Simulation summary

* h-Al₂Ti: vdW-DF3-opt1 density of states within about 0.2 eV of the Fermi energy 0.434 states/eV per atom
* tetragonal NiPtFeMn [P4mm], under an applied pressure of 3 GPa: DFT (PBEsol) (remark: not the ground state) density of states within about 0.2 eV of the Fermi energy 1.272 states/eV per atom, Fermi velocity averaged over the Fermi surface 2.191 10⁵ m/s, spin polarization ratio near the Fermi energy -67.51 %, maximum site-projected spin moment 3.427 μ_B
* monoclinic Nb₂Se₃ [P2₁/m], +1.2% equibiaxial strain in (100): TM density of states within about 0.2 eV of the Fermi energy 0.516 states/eV per atom
* 1T-platinum(IV) selenide [P3̄m1], +1% [112̄0] uniaxial strain: DFT-LDA density of states within about 0.2 eV of the Fermi energy 0.262 states/eV per atom, Fermi velocity averaged over the Fermi surface 3.875 10⁵ m/s, elastic strain energy 0.719 meV per atom, tension-positive uniaxial stress 1.193 GPa
* Pd2B [Pnnm]: DFT (PBEsol) density of states within about 0.2 eV of the Fermi energy 0.269 states/eV per atom
* trigonal discandium carbide (Sc₂C) [P3̄m1], under an applied pressure of 16 GPa: MN15-L density of states within about 0.2 eV of the Fermi energy 0.610 states/eV per atom, Fermi velocity averaged over the Fermi surface 2.330 10⁵ m/s
* B2 RuV, under an applied pressure of 4 GPa: SCAN density of states within about 0.2 eV of the Fermi energy 1.471 states/eV per atom, Fermi velocity averaged over the Fermi surface 3.398 10⁵ m/s
* orthorhombic In₃GaP₂Bi₂ [Amm2], constrained to the In₃GaP₂Sb₂ lattice: r2SCAN meta-GGA density of states within about 0.2 eV of the Fermi energy 0.041 states/eV per atom
* cubic AgFr₂Cl₆ [Fm3̄m], under an applied pressure of 4.5 GPa: r2SCAN meta-GGA density of states within about 0.2 eV of the Fermi energy 0.346 states/eV per atom
* Ca2N2S [C2/c], at 4 GPa: DFT (PBEsol) density of states within about 0.2 eV of the Fermi energy 0.558 states/eV per atom
* MgZrIn [P4/nmm]: r2SCAN meta-GGA density of states within about 0.2 eV of the Fermi energy 0.617 states/eV per atom
* CrB-type ScSi [Cmcm], +3% biaxial strain in the (100) plane, other dimensions held: HSE06 hybrid DFT density of states within about 0.2 eV of the Fermi energy 0.401 states/eV per atom, Fermi velocity averaged over the Fermi surface 5.986 10⁵ m/s
* tetragonal Al₂MnV [P4/mmm]: r2SCAN meta-GGA density of states within about 0.2 eV of the Fermi energy 0.531 states/eV per atom, spin polarization ratio near the Fermi energy -24.31 %, maximum site-projected spin moment 3.163 μ_B
* W3Si4 [I4/mmm]: r2SCAN meta-GGA density of states within about 0.2 eV of the Fermi energy 0.169 states/eV per atom
* monoclinic Zr₂S₃ [C2/m]: optPBE-vdW density of states within about 0.2 eV of the Fermi energy 0.493 states/eV per atom
* SrIrNiBiSb [P4/nmm]: DFT-LDA density of states within about 0.2 eV of the Fermi energy 0.736 states/eV per atom